[Sn(C₂H₃O₂)(OH)₅]2- in aqueous media, octahedral, singlet, ligand bound by 1 carboxyl O; ligand, in any protonation state: acetate; ωB97M-V/SMD//B3LYP-D4 with no outer waters; Wiberg index of the tin–carboxyl oxygen bond 0.34; lowest Sn–hydroxide bond order (Wiberg) 0.51; greatest Wiberg bond index from Sn to a hydroxido ligand 0.55